At the PBEsol level, the ScZrCu₄Ga₂ (112̄0) surface (P6̄m2, hexagonal) (film 8.3 angstroms in thickness) shows a surface energy γ of 1.9 J/m2.
At the PBEsol level, neutral Zn on the Nb site in Nb₂Rh₉Zn (P4/mmm, tetragonal) (48-atom simulation cell) shows an electronic density of states near the Fermi level (within about 0.4 eV) of 0.897 states/eV per atom.
According to r²SCAN, the (110) surface of TiW2CrN2 (P4mm) (4.2 Å film) has an electronic density of states near the Fermi level (within about 0.2 eV) of 0.623 states/eV per atom.
According to AM05, Hg incorporated on the In sublattice in InGa₃Al₂As₆ (P1, triclinic) (1 of 4 replaced) (remark: doubtful: it includes the strain energy of another functional's geometry) has a ΔE_sub of 0.7 eV.
At the HSEsol level, Rh₃Si (I4/mcm, tetragonal) shows a computed energy gap of 0.0 eV.
According to PBEsol, the (11-20) surface of KAcSeTe (R3m) (4.6 Å film) has an ionization potential of 4.8 eV.
At the mBEEF level, Pb incorporated on the In sublattice in MgIn₂Ga₉ (P4/mmm, tetragonal) (1 of 8 replaced) (remark: doubtful: it includes the strain energy of another functional's geometry) shows a ΔE_sub of 0.0 eV.
According to HSE06, the (001) surface of PdCu2 (I4/mmm) (8.9 Å film) has an electronic density of states near the Fermi level (within about 0.2 eV) of 0.227 states/eV per atom.
At the r²SCAN level, the (10-11) surface of 4H-Ge (P63/mmc) (4.2 Å film, hydrogen-capped) shows an ionization potential of 5.1 eV.
At the HSE06 level, RbTlTaSBr₅ (Imm2, orthorhombic) shows a computed energy gap of 2.7 eV.
According to vdW-DF-C09, the neutral K self-interstitial in KGeVCl₆ (P312, trigonal) (relative to the pure elements, supercell of 27 atoms) (remark: doubtful: it includes the strain energy of another functional's geometry) has an E_form of -2.9 eV.
At the r²SCAN level, Nb incorporated on the Pt sublattice (site 3 of 3) in tetragonal Pt₃Al (P4/mbm, tetragonal) (1 of 24 replaced) shows a ΔE_sub of -0.9 eV.
At the r²SCAN-L level, As incorporated on the Te sublattice (site 4 of 4) in NbMo₂ReTe₈ (Pmm2, orthorhombic) (1 of 32 replaced) (remark: doubtful: it includes the strain energy of another functional's geometry) shows a ΔE_sub of 0.8 eV.
At the HISS+SOC level, the Zr₂MoGe₂ (100) surface (P4/mbm, tetragonal) (film 6.8 angstroms in thickness) shows an electronic density of states near the Fermi level (within about 0.2 eV) of 0.726 states/eV per atom.
According to HSEsol, a (100) film of LaVO3 (about 8 Å thick, with S for the outermost O) has an electron affinity χ of 4.7 eV.
According to HSE06, the (11-20) surface of BaIrNiZn (R3m) (8.5 Å film) has an electronic density of states near the Fermi level (within about 0.2 eV) of 0.406 states/eV per atom.
At the r²SCAN+rVV10 level, the (100) surface of Ca2SnO4 (Pbam) (14.3 Å film) shows an ionization potential of 5.8 eV.
According to r²SCAN+SOC, a neutral N interstitial in La₂Cr₂C₃ (C2/m, monoclinic) (28-atom simulation cell) has an electronic density of states near the Fermi level (within about 0.4 eV) of 0.625 states/eV per atom.
At the HSE06 level, GdLa₂O₃ (P3̄m1, trigonal) shows an electronic density of states near the Fermi level (within about 0.2 eV) of 0.383 states/eV per atom, a spin polarisation of the electronic states near the Fermi level of -1.42 % and a largest local magnetic moment (spin contribution) of 6.991 μB.
According to PBEsol, Cu₂ZnGa₂Se₂S₃ (Cm, monoclinic) has a median optical transition energy of 4.504 eV and a ΔH_mix relative to Cu₂ZnGa₂S₅ (Cm) and Cu₂ZnGa₂Se₅ (Cm) of 7.153 meV atom⁻¹.
At the PBEsol level, the Ca₂Mg₃Au₂Ga (010) surface (Cm, monoclinic) (film 6.5 angstroms in thickness) shows an electronic density of states near the Fermi level (within about 0.2 eV) of 0.521 states/eV per atom.
According to PBEsol, Ti₂WMoC₄ (R3m, rhombohedral) (remark: without LO-TO splitting) has a highest Γ-point phonon frequency of 713 cm-1.
At the HSE06 level, PbSnO₃ (C2/m, monoclinic) shows a threshold energy for strong absorption (10 per micrometer) of 3.730 eV, a reflectance R at λ = 589 nm of 14.59 %, a real part of the complex refractive index at 589 nm of 2.236, an extinction coefficient κ (λ = 589 nm) of 0.000, a real part of the complex refractive index at 193 nm of 2.168 and an extinction coefficient κ (λ = 193 nm) of 0.914.
At the r²SCAN level, the RhPtCu₄ (110) surface (P4/mmm, tetragonal) (film 7.7 angstroms in thickness) shows a surface energy γ of 1.9 J/m2.